Computed values

Q: What does r2SCAN with HSE06 band edges give for HfNi$_2$Ga/In$_2$AsP(110) (remark: this method failed its lab check)?
A: The electron barrier is -0.40 eV and the hole barrier is 1.15 eV.